compound, space group, system, method, density of states N(E) averaged over approximately E_F ± 0.2 eV [states/eV per atom]
N2NbTa, P-6m2, "(11-20) face, thickness t = 4.4 Å", GGA-PBEsol, 0.831
AlRh4, I4/m, "(110) face, thickness t = 16.9 Å", r²SCAN, 1.054